DFT results

Q: What does r²SCAN with HSE06 band edges give for Ca on the Al site (CaAl) in brownmillerite-type Ca2Al2O5 (site 4a at 0 0 0.49) (remark: further charges may be stable)?
A: The number of singly occupied orbitals in the 0 charge state is 1 and the number of singly occupied orbitals in the -1 charge state is 0.00.

Task: estimate the r2SCAN meta-GGA result for a neutral Zr vacancy in ZrNiGa in P-62m (Zr-rich).
Answer: defect formation enthalpy ΔH_f 3.7 eV

Task: estimate the HSE06 hybrid DFT result for Al on Zn's site in spinel ZnIn2O4 in Fd-3m.
Answer: trap level E_t − E_v (1+/0) 2.92 eV and trap depth E_c − E_t (1+/0) 0.03 eV

Q: What does r²SCAN with HSE06 band edges give for P on Si's site in CuInSiS4 in I-4 (in the growth that favours it most) (remark: further charges may be stable)?
A: The formation energy at the VBM for charge state +1 is -0.69 eV, the formation energy at the VBM for charge state 0 is 1.55 eV and the formation energy at the VBM for charge state -1 is 3.60 eV.